Computed values

compound; space group; case; experimental value; theory; result
wurtzite BP; -; -; BP (F-43m): cohesive energy 984 kJ/mol (heats of formation); AFQMC on cohesion (with the RPA's size correction); "E_coh (AFQMC) 5.25 eV per atom; ratio of the correlation contribution to the total cohesive energy 35.6 %"
orthorhombic LiGaS2; -; -; -; derived from r2SCAN and from the RPA on formation and cohesion (on r2SCAN's orbitals); RPA formation energy minus that of the density functional -0.04 eV per atom
TiAs12O20; I23; -; -; HSE06; calculated band gap 4.00 eV
zinc-blende Ge0.5Si0.5; F-43m, #216; -; -; r2SCAN; formation energy 0.01 eV per atom
(0001) NiAgBi2 surface; P-3m1, #164; spin polarization neglected; -; r2SCAN+rVV10; surface energy γ 0.86 J m-2
Co2(AsO4)Cl; P4/nmm; -; -; r2SCAN; calculated smallest direct band-gap energy E_g,dir 1.71 eV
AgInSiSe4; I-4; -; -; derived from DFT (r2SCAN); band gap of the r2SCAN starting point for G0W0 1.73 eV
Ti2CrPd; Fm-3m, #225; -; -; r2SCAN; formation energy -0.18 eV per atom
MnOs3; P63/mmc; -; -; r2SCAN; "largest atom-resolved magnetic moment 2.61 μ_B; J_s 0.24 T; magnitude of the spin polarisation of the Fermi-level density of states 41 %; energetic preference for ferromagnetism over the lowest-lying alternative ordering 28 meV per magnetic atom"
(01-15) Nd3Th8 surface; R-3m, #166; -; -; r2SCAN; WF 3.34 eV
Al2CS; R-3m, #166; -; -; derived from r2SCAN and from diffusion Monte Carlo on cohesion (with LDA's fixed nodes); cohesive energy per unit volume from diffusion Monte Carlo 0.324 eV/Å³
NaScSnO4; Pmc21, #26; -; -; HSE06; calculated smallest direct band-gap energy E_g,dir 4.62 eV